Calculated properties

Formula	Space group	Theory	Remark	Magnetic moment per atom [Bohr magnetons per atom]
As2TeSe2	P21/c	r2SCAN+rVV10	-	0.00
ZrPtSi	Pnma	PBEsol	-	0.00
NiGa15Si8Te8	C2	r2SCANh	-	0.01
PrNi3Ge2	C2/m	r2SCAN	4f moments left out; the magnetic order is undecided	0.08
YZn8Ti7F48	R-3	r2SCAN	the magnetic order is undecided	0.02
Hf4C3N	I4/mmm	r2SCAN	-	0.00
KPtIn3	Pnma	r2SCAN+rVV10	-	0.00
Nb2NiSe5	Cmcm	r2SCAN+rVV10	-	0.00
Ta4Nb3W	P4/mmm	r2SCAN	-	0.00
CdSnGeAsP	P1	r2SCAN+rVV10	-	0.00
monoclinic hafnium dioxide	-	r2SCAN	-	0.00
In31PTe32S16	Cm	HSEsol	-	0.00
orthorhombic ZnGeN2	Pna21	r2SCAN	-	0.00
SrPt3ZnB	P6/mmm	r2SCAN	-	0.00
Ag3BiSe3	R3c	r2SCAN+rVV10	-	0.00
chalcopyrite AgAlS2	I-42d	HSE06	-	0.00
antimony selenide iodide	Pnma	r2SCAN+rVV10	-	0.00
TcIr8	I4/mmm	r2SCAN+rVV10	-	0.00
Ho2Pt2O7	Fd-3m	r2SCAN	4f moments left out	0.00
HfCrAl6	P4/mmm	r2SCAN	-	0.00
Bi2Te2Se	R-3m	HSE06+D3	-	0.00
Pd2AuH2	I4/mmm	r2SCAN	-	0.00
Sr2TmTaO6	P21/c	r2SCAN	4f moments left out	0.00
ZnHfN2	P3m1	r2SCANh	-	0.00
RbBiCl4	Cmc21	r2SCAN+rVV10	-	0.00
Sr2VO4	P-1	r2SCAN+U	-	0.00
CuAlSiSe4	I-4	HSE06	-	0.00
Hf4GaP	P4/mcc	r2SCAN+rVV10	-	0.00
Ti5Sn	Cmcm	r2SCAN	-	0.00
A15 Nb3Os	Pm-3n	PBEsol	-	0.00
ZrTi2Ni9	R-3m	r2SCAN	-	0.00
CuSi2	Fm-3m	r2SCAN	-	0.00